Computed values

Formula, System, Theory, Remark, Result
ZnPbSe2, "2D sheet, bilayer, parallel stacking, Se above a hollow site", DFT (LDA), -, DOS within ~0.2 eV of E_F 0.389 states/eV per atom
Mn2SSe2, "2D sheet, two monolayers in the same orientation, selenium above selenium", rVV10, -, DOS within ~0.2 eV of E_F 0.507 states/eV per atom; spin polarization near the Fermi level 27.84 %; maximum site-projected spin moment 3.714 μ_B; interlayer binding energy E_b of the two sheets 0.350 J/m2
TaSe2, 2D sheet, rVV10, -, DOS within ~0.2 eV of E_F 0.630 states/eV per atom
ZnSnS2, "2D sheet, two monolayers stacked with a 180° twist, sulfur above sulfur", r2SCAN+rVV10, -, DOS within ~0.2 eV of E_F 0.208 states/eV per atom; interlayer binding energy E_b of the two sheets 0.337 J/m2
MnSeTe, "2D sheet, bilayer, 0° twist, Se atop Te", rVV10, -, DOS within ~0.2 eV of E_F 0.600 states/eV per atom; spin polarization near the Fermi level 8.65 %; maximum site-projected spin moment 2.975 μ_B; interlayer binding energy E_b of the two sheets 0.316 J/m2
Ni2AsSe2, "2D sheet, two monolayers in the same orientation, selenium above selenium", r2SCAN+D3(BJ), -, DOS within ~0.2 eV of E_F 0.471 states/eV per atom; interlayer binding energy E_b of the two sheets 0.349 J/m2
InSb2Te4, 2D sheet, HSE06+D3(BJ), doubtful, DOS within ~0.2 eV of E_F 0.426 states/eV per atom
SnNi2Te2, "2D sheet, two monolayers in the same orientation, tellurium above tellurium", r2SCAN+rVV10, -, DOS within ~0.2 eV of E_F 0.600 states/eV per atom
ErHCl, "2D sheet, two monolayers in the same orientation, chlorine above chlorine", rVV10, -, DOS within ~0.2 eV of E_F 2.433 states/eV per atom; spin polarization near the Fermi level -93.79 %; maximum site-projected spin moment 2.540 μ_B; interlayer binding energy E_b of the two sheets 0.177 J/m2
CoSe, "2D sheet, bilayer, parallel stacking, Se above a hollow site", optB86b-vdW, -, DOS within ~0.2 eV of E_F 0.932 states/eV per atom
GaNi3Te2, "2D sheet, two monolayers in the same orientation, tellurium above tellurium", r2SCAN+rVV10, -, DOS within ~0.2 eV of E_F 0.586 states/eV per atom; interlayer binding energy E_b of the two sheets 0.285 J/m2
Ti2PSe2, "2D sheet, bilayer, 0° twist, Se atop P", TM, -, DOS within ~0.2 eV of E_F 0.399 states/eV per atom